DFT results

* ScSi [Pnma]: r2SCAN-L enthalpy of formation -0.80 eV per atom
* MgTaPt2 [Pmm2]: hybrid DFT (HSE06) (remark: doubtful: it includes the strain energy of another functional's geometry) enthalpy of formation -0.83 eV per atom
* MgHgSiGeAs4 [I-4]: hybrid DFT (HSE06) enthalpy of formation -0.22 eV per atom
* RbCs2K2F5 [C2/m]: DFT-PBEsol enthalpy of formation -2.67 eV per atom
* Zn3TiRh4 [P4/mmm]: BEEF-vdW enthalpy of formation -0.61 eV per atom
* Al4Si [I4/m]: hybrid DFT (HSE06) enthalpy of formation 0.12 eV per atom
* InGa2S2Se [Cm]: DFT (LDA) (remark: doubtful: it includes the strain energy of another functional's geometry) enthalpy of formation -0.58 eV per atom
* BaMg2CdGa [I4mm]: OFR2 enthalpy of formation -0.29 eV per atom